First-principles data

Within r²SCAN+rVV10//rev-vdW-DF2, the reaction AlCl3* → AlCl2* + Cl* on Al/Sc-terminated Al3Sc(111) precovered with 2.5 (MeCp) per nm² (2.03 nm² surface supercell) (remark: the same calculation in rev-vdW-DF2 missed its lab check on clean surfaces' barriers; the saddle has no imaginary mode on a rigid slab; the surface itself rearranges; the layer rearranges into a higher form than its reference, and a lower one may exist; may include a further rebuilding of the surface) is found to have an E_TS − E(gas-phase reactant) of -1.44 eV.

RhCl(PF3)2* → Rh(PF3)2* + Cl* on Rh(111) precovered with 11.4 Al/nm² (1.57 nm² surface supercell) was studied in r²SCAN+rVV10//rev-vdW-DF2 (remark: the same calculation in rev-vdW-DF2 missed its lab check on clean surfaces' barriers; the surface itself rearranges; counts from the reactant's rearranged layer; the top may be too high, as its layer is in a higher form than the reactant's; the search may have missed a lower arrangement of the layer; the slab's lower magnetic state isn't used), where its E_TS − E(gas-phase reactant) equals -4.74 eV.

Within RPBE//rev-vdW-DF2, the reaction CH3CH2I* → C2H5* + I* on Ru(0001) precovered with 1.9 (MeCp) per nm² (1.59 nm² cell) (remark: any barrier to entering the layer is left out; further bonds break past the saddle) is found to have an E_TS − E(gas-phase reactant) of 0.11 eV.

Within r²SCAN+rVV10//rev-vdW-DF2, the reaction Ir(MeCp)(cod)* → Ir(cyclo[C(CH2)CHCHCHCH])(cod)* + H* on Ir(211) precovered with 1.1 (MeCp) per nm² (1.82 nm² cell, cod: 1,5-cyclooctadiene) (remark: the same calculation in rev-vdW-DF2 missed its lab check on clean surfaces' barriers) is found to have an E_TS − E(gas-phase reactant) of -4.12 eV.

Within RPBE//rev-vdW-DF2, the reaction Ni(acac)2* → Ni(CH3C(O)CC(CH3)O)(acac)* + H* on Al/Ni-terminated NiAl(110) precovered with 4.9 C2H5 per nm² (1.64 nm² cell, acac: acetylacetonate) is found to have an E_TS − E(gas-phase reactant) of 4.77 eV.

Within RPBE//rev-vdW-DF2, SiH3CH3* → SiH2CH3* + H* on the Si-terminated tetragonal MoSi2(112) surface with 4.0 PF3/nm² preadsorbed (1.24 nm² surface supercell) (remark: the layer has a lower arrangement that the search missed; the surface itself rearranges; counts from the reactant's rearranged layer; the top may be too high, as its layer is in a higher form than the reactant's; the search may have missed a lower arrangement of the layer; only an estimate, as no saddle converged) is found to have an E_TS − E(gas-phase reactant) of 1.30 eV.

Within optB88-vdW//rev-vdW-DF2, the reaction NiCp(NO)* → Ni(cyclo[CCHCHCHCH])(NO)* + H* on Si-terminated NiSi2(111) precovered with 5.2 I per nm² (1.15 nm² surface supercell) (remark: the same calculation in rev-vdW-DF2 missed its lab check on clean surfaces' barriers) is found to have an E_TS − E(gas-phase reactant) of 0.51 eV.

*Co(CO)4 decomposition to *Co(CO)3 + *CO over the Si-terminated (111) facet of CoSi2 already covered by 8.1 Cl adatoms per nm² (1.12 nm² surface supercell) was studied in RPBE//rev-vdW-DF2 (remark: the surface itself rearranges), where its E_TS − E(gas-phase reactant) equals 1.56 eV.

the reaction (CH3)3CNH2* → CH3C(CH2)(CH3)NH2* + H* on Mo(110) precovered with 2.7 CH2CHCH2 per nm² (1.12 nm² cell) was studied in RPBE//rev-vdW-DF2 (remark: any barrier to entering the layer is left out), where its E_TS − E(gas-phase reactant) equals 1.29 eV.

the reaction CH3CH2CH2CH3* → CH3CH2CH2CH2* + H* on Si/Ti-terminated C54-TiSi2(131) (axes a < b < c) was studied in RPBE//rev-vdW-DF2 (remark: the barrier may be too low, as DFT didn't follow the whole path), where its E_TS − E(gas-phase reactant) equals 1.16 eV.

the reaction Ru(EtCp)2* → Ru(cyclo[C(CHCH3)CHCHCHCH])(EtCp)* + H* on Al-terminated RuAl(100) precovered with 22.3 Ru per nm² (1.61 nm² surface supercell) was studied in optB88-vdW//rev-vdW-DF2 (remark: the same calculation in rev-vdW-DF2 missed its lab check on clean surfaces' barriers; the search may have missed a lower arrangement of the layer), where its E_TS − E(gas-phase reactant) equals -5.00 eV.

the surface reaction TaCl5* → TaCl4* + Cl* over Si-terminated TaSi2(10-12) with a preadsorbed Cl density of 7.9 per nm² (1.53 nm² surface supercell) was studied in optB88-vdW//rev-vdW-DF2 (remark: the same calculation in rev-vdW-DF2 missed its lab check on clean surfaces' barriers; the layer has a lower arrangement that the search missed; the saddle has no imaginary mode on a rigid slab; the surface itself rearranges; counts from the reactant's rearranged layer; the top may be too high, as its layer is in a higher form than the reactant's; may include a further rebuilding of the surface), where its E_TS − E(gas-phase reactant) equals 1.24 eV.